DFT results

| formula | space group | functional | lattice constant a [Å] | cell parameter along the b axis [Å] | lattice parameter c [Å] | mass density [g cm⁻³] | mean nearest-neighbor separation [Å] |
|---|---|---|---|---|---|---|---|
| Sr2CaFeO4 | Pmmm, no. 47 | PBEsol | 3.414 | 4.252 | 8.170 | 4.692 | 2.115 |